Computed values

[r2SCAN+rVV10] TeO2 in P21/c, (010) surface: γ_surf = 0.21 J m-2
[r2SCAN] BaSr2Tc2O7(001) slab in #139: γ_surf = 0.79 J m-2
[r2SCAN] BiGaO3(11-21) slab in #144: γ_surf = 1.00 J m-2
[r2SCAN+rVV10] MgTi2Te4 in Fd-3m, (111) surface: γ_surf = 0.51 J m-2
[r2SCAN] Mn3Fe(110) slab in #123: γ_surf = 1.96 J m-2
[r2SCAN] LiZn2InTe4 in I-4, (103) surface: γ_surf = 0.39 J m-2
[r2SCAN+rVV10] Li3CaCuTe3(001) slab in #119: γ_surf = 0.39 J m-2
[r2SCAN] TaNi9Ga2 in P4/mmm, (112) surface: γ_surf = 2.36 J m-2
[PBEsol] Zr8CoPd6Au2Pb8(101) slab in #111: γ_surf = 1.41 J m-2
[r2SCAN] Hf2TaC2N(01-13) slab in #164: γ_surf = 2.09 J m-2
[r2SCAN] Mg2NbN3(314) slab in #63: γ_surf = 1.72 J m-2
[r2SCAN] MgZn2BeTe4(001) slab in #82: γ_surf = 0.45 J m-2
[r2SCAN] BiNbReO6(001) slab in #2: γ_surf = 0.61 J m-2
[r2SCAN+rVV10] PCl5(102) slab in #129 (remark: perhaps lowered by a distortion): γ_surf = 0.20 J m-2
[r2SCAN] CsSrBr3(101) slab in #62: γ_surf = 0.20 J m-2
[r2SCAN] Ni6Si2B(11-20) slab in #189, spin-unpolarized: γ_surf = 2.38 J m-2
[r2SCAN] Ti3MnFe2N(111) slab in #216: γ_surf = 2.05 J m-2
[r2SCAN] NiTh4N3(101) slab in #63, spin-unpolarized: γ_surf = 1.18 J m-2
[r2SCAN] chalcopyrite NaPN2(110) slab: γ_surf = 1.55 J m-2
[r2SCAN] MnFe4Al3 in I4/mmm, (100) surface: γ_surf = 2.10 J m-2
[r2SCAN] IrB(21-31) slab in #187: γ_surf = 2.06 J m-2
[r2SCAN] Mg2SiO4(110) slab in #227: γ_surf = 1.94 J m-2
[r2SCAN+rVV10] CoBi3(011) slab in #14: γ_surf = 0.33 J m-2
[r2SCAN+U+rVV10] CdMnGeO4(121) slab in #62: γ_surf = 1.21 J m-2